With optB88-vdW//rev-vdW-DF2, we obtain for the reaction 2 NiCp2(g) + 3 AlI3(g) + 13/2 H2(g) → Ni2Al3(s) + 4 CpH(g) + 9 HI(g) (remark: this method missed its lab check, putting depositions too far uphill) an electronic energy change of the reaction, ΔE of 3.78 eV, a free energy change of the reaction at 200 °C, 1 bar of each gas of 2.70 eV, a free energy change of the reaction at 300 °C, 1 bar of each gas of 2.45 eV and a free energy change of the reaction at 400 °C, 1 bar of each gas of 2.23 eV.